Simulation summary

At the DFT-LDA level, Ge_Bi (site 1 of 2) in Bi2Sr2O5 (Pnma, no. 62) (sublattice concentration 1/8) shows a M_tot per cell of 0.996 μB and a largest atomic spin magnetic moment of 0.434 μB.
According to DFT-LDA, Sn_Ta in M-TaYO4 (C2/c, no. 15) (sublattice concentration 1/4) has a M_tot per cell of 1 μB and a largest atomic spin magnetic moment of 0.192 μB.
At the r2SCAN meta-GGA level, I_Te (site 5 of 5) in Zn3Be3SeTe5 (P3m1, no. 156) (sublattice concentration 1/15) (remark: doubtful) shows a M_tot per cell of 0.491 μB and a largest atomic spin magnetic moment of 0.042 μB.
At the PBEsol+D3(BJ) level, Sb substituting for Mg in Li2CaMgCl6 (R3) (1 in 4) shows a M_tot per cell of 1 μB and a largest atomic spin magnetic moment of 0.710 μB.
According to r2SCAN meta-GGA, V_Sr⁰ (6-fold site) in NiSr4O6 (R-3c, no. 167) (44-atom supercell) has a M_tot per cell of 2 μB and a largest atomic spin magnetic moment of 0.253 μB.
According to mBEEF, a neutral Pb vacancy (site 3 of 3) in Pb3SnS4 (P21/m) (32-atom cell) has a M_tot per cell of 0.002 μB and a largest atomic spin magnetic moment of 0.000 μB.
At the DFT (PBEsol) level, a neutral O vacancy (site 2 of 4) in VP2O7 (P1) (40-atom cell) (remark: doubtful: it relaxed to a cell whose proportions differ from the given one's by over 8%) shows a M_tot per cell of 4 μB and a largest atomic spin magnetic moment of 0.732 μB.
According to r2SCAN meta-GGA, As_In⁰ (site 4 of 6) in In6P3AsSb2 (Pm, no. 6) (24-atom supercell) has a M_tot per cell of 0.072 μB and a largest atomic spin magnetic moment of 0.013 μB.
According to r2SCAN meta-GGA, Bi_Mn in kutnohorite MnCaC2O6 (sublattice concentration 1/4) (remark: doubtful: two programs disagree under PBEsol) has a M_tot per cell of 16 μB.
According to HSE06 hybrid DFT, Li_Hg in HgCd5S3Se3 (P3m1, no. 156) (sublattice concentration 1/4) (remark: doubtful) has a M_tot per cell of 0.000 μB and a largest atomic spin magnetic moment of 0.000 μB.
At the PBEsol+U level, O_F (site 2 of 2) in MnAg2F6 (C2/m, no. 12) (16.7% O-doped) shows a M_tot per cell of 2 μB and a largest atomic spin magnetic moment of 2.900 μB.
According to r²SCAN+rVV10, V_S⁰ in CoCs2S2F (P-3m1, no. 164) (24-atom supercell) (remark: doubtful) has a M_tot per cell of 2 μB and a largest atomic spin magnetic moment of 0.752 μB.